Calculated properties

Mg2SeTe (P3m1, No. 156) | DFT (r2SCAN) | lattice parameter a: 4.391 Å | c: 7.136 Å | density ρ: 3.556 g/cc | mean distance to the closest neighbouring atom: 2.631 Å | avg. distance from Se to its 4 NNs: 2.618 Å
Ba15LaBi4Se8 (Pm, No. 6) | DFT (r2SCAN) | lattice parameter a: 10.39 Å | unit cell dimension b: 10.68 Å | c: 10.58 Å
FeCo2Ni2 (R-3m, No. 166) | DFT (PBEsol) | lattice parameter a: 2.457 Å | c: 30.23 Å | density ρ: 9.178 g/cc | mean distance to the closest neighbouring atom: 2.439 Å | minimum atomic pair distance r_min: 2.413 Å
SrAu2Zn2 (P4/nmm) | DFT (r2SCAN) | lattice parameter a: 4.524 Å | c: 10.40 Å | density ρ: 9.550 g/cc | mean distance to the closest neighbouring atom: 2.756 Å | minimum atomic pair distance r_min: 2.558 Å
HgZn5S3Se3 (Pm, No. 6), P-for-S substitution (next to 2 Hg and 2 Zn), 1 of 6 replaced | DFT (r2SCAN) | lattice parameter a: 6.893 Å | unit cell dimension b: 3.936 Å | c: 9.760 Å | mean dopant-site bond length (CN = 4): 2.373 Å | relative change in volume per atom: -0.114 %
CuPN2 (I-42d, No. 122), In-for-Cu substitution, 1 of 8 replaced | DFT (r2SCAN) | lattice parameter a: 4.587 Å | c: 7.621 Å | mean dopant-site bond length (CN = 4): 2.357 Å | relative change in volume per atom: 5.054 %
CaMnRuSi2 (I-4m2, No. 119) | DFT (r2SCAN) | lattice parameter a: 4.006 Å | c: 10.42 Å
Fr3TeSe (P3, No. 143), I-for-Se substitution, 1 of 6 replaced | DFT (PBEsol) | lattice parameter a: 9.825 Å | c: 5.740 Å | mean separation between the doped site and its nearest neighbour (NN): 3.113 Å | relative change in volume per atom: -0.196 %
Al3As2Sb (Pm), Sn substituting for Al (site 4 of 6), 1 in 12 | DFT (r2SCAN) | lattice parameter a: 7.205 Å | unit cell dimension b: 4.187 Å | c: 10.19 Å | mean dopant-site bond length (CN = 4): 2.711 Å | relative change in volume per atom: 2.668 %
TiTa2W5 (I4/mmm, No. 139) | DFT (r2SCAN) | lattice parameter a: 6.387 Å | c: 6.398 Å
CrIr2Rh (P4/mmm, No. 123) | DFT (r2SCAN) | lattice parameter a: 3.799 Å | c: 3.788 Å
Rb2MgMnF6 (P4/mmm, No. 123) | DFT (r2SCAN) (remark: not the ground state) | lattice parameter a: 5.858 Å | c: 4.152 Å
Mn2Pd3 (I4/mmm, No. 139), Pt-for-Pd substitution (next to 5 Mn and 9 Pd), 16.7% Pt-doped | DFT (r2SCAN) (remark: not the ground state; doubtful: the cells may differ in a second way, such as a distortion that only some of them made, so their differences needn't come from the stated change) | lattice parameter a: 3.004 Å | c: 16.62 Å | mean dopant-site bond length (CN = 14): 2.895 Å | relative change in volume per atom: -0.179 %
NbCu2Zn3 (P4/mmm, No. 123) | DFT (r2SCAN) | lattice parameter a: 2.853 Å | c: 9.999 Å
Sr7H12Cl2 (P-6, No. 174), K-for-Sr substitution (3-fold site), 1 of 14 replaced | DFT (r2SCAN) | lattice parameter a: 9.996 Å | c: 3.954 Å | mean dopant-site bond length (CN = 3): 2.533 Å | relative change in volume per atom: 1.091 %
pyrochlore Sc2Mn2O7, Y-for-Sc substitution, 1 of 8 replaced | DFT (r2SCAN) | lattice parameter a: 9.618 Å | mean dopant-site bond length (CN = 8): 2.334 Å | relative change in volume per atom: 1.304 %